Task: estimate the r2SCAN result for the point defect H<sub>i</sub><sup>×</sup> in ScAgH<sub>4</sub>Cr<sub>2</sub>O<sub>10</sub> [No. 2] (36-atom cell, from the pure elements) (remark: doubtful).
Answer: energy of formation -0.43 eV

Task: estimate the PBEsol result for MgZn<sub>5</sub>Se<sub>4</sub>Te<sub>2</sub> [No. 157].
Answer: C<sub>13</sub> 33.84 GPa, C<sub>33</sub> 104.2 GPa, C<sub>44</sub> 19.28 GPa, polycrystalline Poisson's ratio ν (Hill average) 0.318, polycrystalline P-wave velocity 4.116 km/s and aggregate shear-wave velocity V<sub>S</sub> 2.128 km/s

Task: estimate the BLYP result for the point defect Cl<sub>Se</sub> in BeZnSe<sub>2</sub> [No. 115] (1 in 16).
Answer: calculated widest band gap in the vicinity of the Fermi level 2.325 eV and calculated E<sub>LUMO</sub> − E<sub>HOMO</sub> 0.000 eV

Q: What does HSE06 give for a (10-10)-oriented surface of Mn<sub>2</sub>Ge [No. 194] (14.2 Å film) (remark: doubtful: it includes the strain energy of another functional's geometry)?
A: The specific surface energy is 0.60 J/m2.